Task: estimate the r2SCAN result for InAl2BN4 in P-42m, No. 111 (+3% biaxial strain in the (001) plane, other dimensions held).
Answer: ⟨dNN⟩ 1.816 Å, minimum distance from B to its nearest neighbors 1.700 Å and longest B bond length in the first coordination shell 1.700 Å

Q: What does r2SCAN give for LuMgNO in P4/mmm, No. 123 (on the lattice of LuFeNO)?
A: The ⟨dNN⟩ is 2.157 Å and the mean distance d_avg of the 6 nearest atoms from the Mg site is 2.280 Å.

Q: What does r2SCAN+D3(BJ) give for HfTi4S4Se6 in P3m1, No. 156 (-3.6% uniaxial strain along [1-100], other dimensions held)?
A: The ⟨dNN⟩ is 2.479 Å, the minimum distance from Se to its nearest neighbors is 2.512 Å and the longest Se bond length in the first coordination shell is 2.619 Å.

Q: What does HSE06 give for Cd2Si2AsP3 in C2, No. 5 (on the lattice of Cd2Ge2AsP3)?
A: The ⟨dNN⟩ is 2.388 Å and the mean distance d_avg of the 4 nearest atoms from the Si site is 2.323 Å.